rev-vdW-DF2 predicts that the reaction Ru(CH2CHCHCH2)(PhEt)* + O* → Ru(CH2CHCHCH)(PhEt)* + OH* on Ru(0001) (PhEt: ethylbenzene) has a C-H bond length in the transition state (breaking bond) of 1.36 Å, a length of the forming H-O bond in the transition state of 1.35 Å, a transition-state imaginary-mode wavenumber with immobile slab atoms, sign dropped of 1405 cm^-1, a net atomic Bader charges summed over the adsorbate in the transition state of -1.31 e and a ZPVE correction to the forward barrier height of -0.25 eV.

rev-vdW-DF2 predicts that the reaction Rh(cod)(Cp)* → Rh(cyclo[CH2CH2CHCHCH2CHCHCH])(Cp)* + H* on Rh(111) precovered with 1.3 (Cp) per nm² (1.57 nm² cell, cod: 1,5-cyclooctadiene) has a C-H bond length in the transition state (breaking bond) of 1.54 Å, a transition-state imaginary-mode wavenumber with immobile slab atoms, sign dropped of 856 cm^-1, a net atomic Bader charges summed over the adsorbate in the transition state of 0.02 e and a ZPVE correction to the forward barrier height of -0.13 eV.

rev-vdW-DF2 gives the reaction CCCHCHCCHO* → CCCHCHCCO* + H* on Mo(111) a C-H bond length in the transition state (breaking bond) of 1.48 Å, a transition-state imaginary-mode wavenumber with immobile slab atoms, sign dropped of 741 cm^-1, a net atomic Bader charges summed over the adsorbate in the transition state of -3.17 e and a ZPVE correction to the forward barrier height of -0.15 eV.

rev-vdW-DF2 predicts that the reaction cyclo[CCH2CH2CHCHCH2CH2CH]* → cyclo[CCH2CH2CCHCH2CH2CH]* + H* on Ir(211) has a C-H bond length in the transition state (breaking bond) of 1.55 Å, a transition-state imaginary-mode wavenumber with immobile slab atoms, sign dropped of 809 cm^-1, a net atomic Bader charges summed over the adsorbate in the transition state of -0.29 e and a ZPVE correction to the forward barrier height of -0.13 eV.